At the DFT-PBEsol level, In2Mg3Sn3 [No. 2] shows a lattice parameter a of 4.258 angstrom, a cell parameter along the b axis of 4.591 angstrom and a unit-cell parameter c of 10.20 angstrom.
According to SCAN+rVV10, Ga4Pt13Y6 [No. 229] has an electronic DOS in a window of about ±0.4 eV centered on the Fermi energy of 0.324 states/eV per atom.
According to DFT (LDA), NaAlSn2O6 [R3] has a volume of 11.1 Å³/atom.
According to DFT-PBEsol, the neutral Al vacancy (VAl) (site 1 of 2) in ordered In0.6Al0.4P [No. 8] (30-atom simulation cell, with respect to the elemental phases) has a formation energy of 3.90 eV.
At the DFT-PBEsol level, Sr substituting for K in KNaRu2O6 [C2/c] (1 in 4) (remark: not the ground state) shows an energy of substitution of -2.30 eV.
At the hybrid DFT (HSE06) level, a (110)-oriented film of Au2InTh (ca. 12 Å thick, outermost gold exchanged for mercury) (remark: doubtful) shows an electronic DOS in a window of about ±0.2 eV centered on the Fermi energy of 0.386 states/eV per atom.
According to optPBE-vdW, Mo3V2 [No. 166] has an electronic DOS in a window of about ±0.4 eV centered on the Fermi energy of 0.670 states/eV per atom.
At the DFT-PBEsol level, a neutral Cs interstitial in Cs2SnCl4Br2 [I4/mmm] (36-atom cell, from the pure elements) shows a formation energy of -0.64 eV.
According to DFT (r2SCAN), Y5SiSe5 [P-1] has an electronic DOS in a window of about ±0.4 eV centered on the Fermi energy of 0.212 states/eV per atom.
According to PET-OMat-S (machine-learned potential), Ni3Sb [No. 139] (remark: without LO-TO splitting) has a highest Γ-point phonon frequency of 244 cm-1.
At the DFT-PBEsol level, Au5Cr3 [No. 65] (remark: not the ground state; doubtful: it relaxed to a cell whose proportions differ from the given one's by over 8%) shows a net magnetization of 1.51 μ_B/atom.
According to MN15-L, Pt substituting for V in Mg3V2O8 [Cmce] (1 in 4) has a total spin moment per cell of 1 Bohr magnetons and a highest spin moment of any atom of 0.439 Bohr magnetons.
According to r2SCAN+rVV10, Re substituting for Zn in LiNbO3-type ZnSnO3 [R3c] (1 in 8) has an energy of substitution of 4.13 eV.
According to DFT-PBEsol, a (110)-oriented surface of RhZn [No. 221] (18.9 Å thin film) has a workfunction of 4.94 eV.
According to r2SCAN+SOC, a Li atom occupying a Ga lattice site (LiGa) (site 2 of 3) in Ga4La2SnZn3 [No. 21] (1 out of 12) has an energy of substitution of 0.29 eV.
At the N12 level, a Sr atom occupying a Na lattice site (SrNa) (site 1 of 2) in MnNa2O4Si [No. 7] (1 out of 8) (remark: doubtful: the moment doesn't fit the electron count, so bands are partly filled on this k-mesh) shows a total spin moment per cell of 19.22 Bohr magnetons and a highest spin moment of any atom of 4.268 Bohr magnetons.